At the r²SCAN+U level, tetragonal Mg₆O₈VZn (P4/mmm, no. 123) (T = 600 K) shows a cubic forces at classical thermal displacements percent of harmonic of 19 and a four phonon percent of heat carrying phonons scattering of 12. At the r2SCAN meta-GGA level, orthorhombic B₂S₄Sr (Cccm, no. 66) (T = 600 K) shows a cubic forces at classical thermal displacements percent of harmonic of 22, a four phonon percent of heat carrying phonons scattering of 12 and a tunnelling percent of conductivity of 6.